Calculations on trigonal Sb$_2$AlAs$_3$ (P3m1, No. 156) with PBE yield a formation energy of 0.0 eV per atom.